Calculated properties

AlPb in contact with amorphous Al<sub>2</sub>O<sub>3</sub>
functional: r²SCAN
remark: a learned potential made the glass
vacuum work function of the electrode cleaved from the insulator: 3.98 eV
unrelaxed work of adhesion: 0.763 J/m2

Ta3Hf on amorphous HfO2
functional: r²SCAN
remark: a learned potential made the glass
vacuum work function of the electrode cleaved from the insulator: 3.66 eV
unrelaxed work of adhesion: 3.32 J/m2